Calculated properties

GGA-PBEsol gives TaNb₃N₄ [P-6m2] (-0.75% strain applied along the [0001] axis) a lattice constant a of 5.872 Å, a lattice constant c of 2.839 Å, a density of 10.10 g/cm³, a mean distance to the nearest neighbour of 2.203 Å, a shortest distance from Nb to its first shell of neighbours of 2.208 Å and a longest distance from Nb to its first shell of neighbours of 2.219 Å.
As measured, AgNO3 (orthorhombic, Pbca) has a density of 4.35 g/cm³. r²SCAN gives AgNO₃ [R3m] a lattice constant a of 5.089 Å, a lattice constant c of 8.121 Å, a density of 4.646 g/cm³ and a mean distance to the nearest neighbour of 1.533 Å.
As measured, Co2FeSi (Fm-3m) has a = 5.64 Å (bulk). GGA-PBEsol predicts that Heusler Co₂FeSi has a lattice constant a of 5.551 Å, a density of 7.835 g/cm³ and a mean distance to the nearest neighbour of 2.404 Å.
PBE+D3(BJ) gives Zn2PCl [P3m1] a lattice constant a of 3.960 Å, a lattice constant c of 6.540 Å, a density of 3.687 g/cm³, a mean distance to the nearest neighbour of 2.340 Å, a shortest distance from Zn to its first shell of neighbours of 2.256 Å and a longest distance from Zn to its first shell of neighbours of 2.556 Å.